1. diamond cubic elemental silicon (#227), Se_Si-N_Si, trigonal C_3v center, charge q = 0: PBEsol at r²SCAN's lattice mean distance from N to 3 Si neighbours (for the defect's N, 64-site cell, one k-point) 1.837 Å